## a-Ga-Zn-O (cation ratio Ga:Zn = 1:2), O atom (bonded to 5 Zn; to 4 Zn without the defect; 3.34 Å from the defect) at interstitial H (charge -1; as a hydroxyl; nearest metals Zn at 2.4 Å, Zn at 2.6 Å, Zn at 2.6 Å, Zn at 2.6 Å and Zn at 2.7 Å)
HSE06 on r²SCAN geometries results
remark: such values missed their lab check; a learned potential made the glass; metals trap two of the electrons, and in HSE06 such forms are almost never as stable as charge +1; includes a lasting rearrangement of the glass
¹⁷O quadrupole coupling C_Q (eQV_zz/h): -4.22 MHz

## a-In-Ga-O (cation ratio In:Ga = 1:1), O atom (bonded to 2 In and 1 Ga; 2.98 Å from the defect) at an O vacancy (charge +2; the missing O was bonded to 1 In and 2 Ga; nearest metals Ga at 2.1 Å, In at 2.3 Å, Ga at 2.4 Å, Ga at 3.0 Å and In at 3.5 Å)
LAK on r²SCAN geometries results
remark: such values missed their lab check; a learned potential made the glass
¹⁷O quadrupole coupling C_Q (eQV_zz/h): 5.00 MHz

## a-In-Zn-O (cation ratio In:Zn = 1:3), O atom (bonded to 2 In and 3 Zn; to 1 In and 3 Zn without the defect; 3.27 Å from the defect) at an O vacancy (charge +2; the missing O was bonded to 1 In and 2 Zn; nearest metals Zn at 2.2 Å, In at 2.2 Å, Zn at 2.2 Å, Zn at 2.5 Å and Zn at 2.8 Å)
LAK on r²SCAN geometries results
remark: such values missed their lab check; a learned potential made the glass; the sign means little, as η is near 1
¹⁷O quadrupole coupling C_Q (eQV_zz/h): -2.08 MHz

## a-In-Zn-O (cation ratio In:Zn = 2:1), O atom (bonded to 3 In at 2.02 to 2.12 Å), defect-free, quenched sample 5
LAK on r²SCAN geometries results
remark: such values missed their lab check; a learned potential made the glass
¹⁷O quadrupole coupling C_Q (eQV_zz/h): 4.35 MHz

## amorphous indium gallium zinc oxide with an atomic ratio of In:Ga:Zn = 3:1:2, O atom (bonded to 1 In, 1 Ga and 2 Zn; 2.91 Å from the defect) at an O vacancy (charge +2; the missing O was bonded to 2 In, 1 Ga and 1 Zn; nearest metals In at 2.0 Å, Ga at 2.1 Å, In at 2.6 Å, Zn at 2.8 Å and Zn at 3.2 Å)
LAK on r²SCAN geometries results
remark: such values missed their lab check; a learned potential made the glass; includes a lasting rearrangement of the glass
¹⁷O quadrupole coupling C_Q (eQV_zz/h): 3.40 MHz

## amorphous indium gallium zinc oxide with an atomic ratio of In:Ga:Zn = 2:3:1, O atom (bonded to 1 In, 2 Ga and 1 Zn; 2.98 Å from the defect) at interstitial H (charge -1; as H on metal; nearest metals Ga at 1.6 Å, In at 2.0 Å, Zn at 3.0 Å, Ga at 3.1 Å and In at 3.5 Å)
LAK on r²SCAN geometries results
remark: such values missed their lab check; a learned potential made the glass; usually not the lowest form at this charge; includes a lasting rearrangement of the glass
¹⁷O quadrupole coupling C_Q (eQV_zz/h): -3.47 MHz

## a-In-Ga-O (cation ratio In:Ga = 3:1), O atom (bonded to 4 In; 2.48 Å from the defect) at an O vacancy (charge +2; the missing O was bonded to 4 In; nearest metals In at 2.2 Å, In at 2.4 Å, In at 2.7 Å, In at 2.7 Å and In at 3.3 Å)
HSE06 on r²SCAN geometries results
remark: such values missed their lab check; a learned potential made the glass; includes a lasting rearrangement of the glass
¹⁷O quadrupole coupling C_Q (eQV_zz/h): 1.62 MHz

## a-In-Ga-O (cation ratio In:Ga = 1:2), O atom (bonded to 3 Ga; 3.15 Å from the defect) at an O vacancy holding two H (charge +2; as one H on metal and a hydroxyl; the missing O was bonded to 3 Ga; nearest metals Ga at 2.0 Å, Ga at 2.1 Å, Ga at 2.3 Å, Ga at 2.8 Å and Ga at 3.1 Å)
HSE06 on r²SCAN geometries results
remark: such values missed their lab check; a learned potential made the glass
¹⁷O quadrupole coupling C_Q (eQV_zz/h): 5.69 MHz

## a-Ga-Zn-O (cation ratio Ga:Zn = 5:1), O atom (bonded to 4 Ga at 1.87 to 2.23 Å), defect-free, quenched sample 8
r²SCAN with semicore states results
remark: such values missed their lab check; a learned potential made the glass
¹⁷O quadrupole coupling C_Q (eQV_zz/h): 4.36 MHz

## amorphous indium gallium zinc oxide with an atomic ratio of In:Ga:Zn = 3:2:1, O atom (bonded to 3 In at 2.06 to 2.26 Å), defect-free, quenched sample 8
LAK on r²SCAN geometries results
remark: such values missed their lab check; a learned potential made the glass; the sign means little, as η is near 1
¹⁷O quadrupole coupling C_Q (eQV_zz/h): -4.81 MHz

## a-In2O3, O atom (bonded to 4 In; 3.37 Å from the defect) at interstitial H (charge -1; as a hydroxyl; nearest metals In at 2.6 Å, In at 2.7 Å, In at 2.8 Å, In at 3.5 Å and In at 3.6 Å)
HSE06 on r²SCAN geometries results
remark: such values missed their lab check; a learned potential made the glass; the structure isn't a minimum in HSE06; it may ionize in a larger cell; metals trap two of the electrons, and in HSE06 such forms are almost never as stable as charge +1; includes a lasting rearrangement of the glass
¹⁷O quadrupole coupling C_Q (eQV_zz/h): 3.60 MHz

## a-Ga-Zn-O (cation ratio Ga:Zn = 1:1), O atom (bonded to 1 Ga and 3 Zn; 3.61 Å from the defect) at an O vacancy (charge +2; the missing O was bonded to 3 Ga; nearest metals Ga at 1.8 Å, Ga at 2.2 Å, Ga at 2.5 Å, Zn at 2.9 Å and Zn at 3.8 Å)
DFT (r2SCAN) results
remark: such values missed their lab check; a learned potential made the glass; includes a lasting rearrangement of the glass
¹⁷O quadrupole coupling C_Q (eQV_zz/h): -1.13 MHz
EFG asymmetry parameter η: 0.46

## amorphous In-Ga oxide (In:Ga = 2:1), O atom (bonded to 2 In and 1 Ga; 2.82 Å from the defect) at an O vacancy (charge +2; the missing O was bonded to 4 In; nearest metals In at 2.1 Å, In at 2.2 Å, In at 2.4 Å, In at 2.7 Å and In at 3.2 Å)
LAK on r²SCAN geometries results
remark: such values missed their lab check; a learned potential made the glass; the sign means little, as η is near 1
¹⁷O quadrupole coupling C_Q (eQV_zz/h): -5.19 MHz

## a-In-Ga-O (cation ratio In:Ga = 1:5), O atom (bonded to 2 In and 1 Ga; 2.46 Å from the defect) at interstitial H (charge -1; as a hydroxyl; nearest metals Ga at 2.4 Å, In at 2.6 Å, Ga at 2.7 Å, Ga at 2.9 Å and Ga at 2.9 Å)
HSE06 on r²SCAN geometries results
remark: such values missed their lab check; a learned potential made the glass; metals trap two of the electrons, and in HSE06 such forms are almost never as stable as charge +1
¹⁷O quadrupole coupling C_Q (eQV_zz/h): 5.15 MHz

## amorphous In-Zn oxide (In:Zn = 1:2), O atom (bonded to 1 In and 2 Zn; 2.87 Å from the defect) at an O vacancy with one H 2.9 Å away (charge -1; as H on metal; the missing O was bonded to 1 In and 3 Zn; the metals nearest to the vacant site are Zn at 1.5 Å, Zn at 1.6 Å, Zn at 1.9 Å, In at 2.7 Å and In at 2.9 Å)
DFT (r2SCAN) results
remark: such values missed their lab check; a learned potential made the glass; metals trap two of the electrons, and in HSE06 such forms are almost never as stable as charge +1
¹⁷O quadrupole coupling C_Q (eQV_zz/h): 4.45 MHz
EFG asymmetry parameter η: 0.18

## amorphous indium gallium zinc oxide with an atomic ratio of In:Ga:Zn = 1:2:1, O atom (bonded to 1 In, 1 Ga and 1 Zn at 1.80 to 2.06 Å), defect-free, quenched sample 5
r²SCAN with semicore states results
remark: such values missed their lab check; a learned potential made the glass
¹⁷O quadrupole coupling C_Q (eQV_zz/h): 4.83 MHz